HSE06+D3(BJ) run on trigonal W3NbS2Se4Te2 (P3m1, #156) finished: electronic DOS in a window of about ±0.4 eV centered on the Fermi energy = 0.254 states/eV per atom
M06-SX run on B5AlP5As (P3m1) finished: calculated minimum direct band gap = 2.092 eV
HISS run on tetragonal MnFe4Al3 (P4/mmm, #123), under uniaxial strain of +2% in the [001] direction (remark: doubtful: it relaxed to a cell whose proportions differ from the given one's by over 8%) finished: calculated energy gap = 0.00 eV
rev-vdW-DF2 run on TiSn2S6 (P-31m) finished: electronic DOS in a window of about ±0.2 eV centered on the Fermi energy = 0.167 states/eV per atom
Stillinger-Weber (force field) run on rhombohedral Cd5Zn2Se3Te4 (R3m, #160) (remark: without LO-TO splitting) finished: top zone-centre optical mode = 292 cm⁻¹
r²SCAN+rVV10 run on Zn6SnSSe6 (R3m) finished: calculated minimum direct band gap = 1.241 eV
rSCAN run on cubic Mo3As (Pm-3n, #223) (remark: doubtful) finished: electronic DOS in a window of about ±0.2 eV centered on the Fermi energy = 0.525 states/eV per atom
GGA-PBEsol run on Cd3MnS2Se2 (R-3m) finished: crystallographic density Dx = 6.306 g/cm^3, avg. NN distance rNN = 2.683 angstrom, a = 3.838 angstrom, unit cell dimension c = 38.03 angstrom, mean bond length between the Mn site and its 6 nearest neighbours = 2.660 angstrom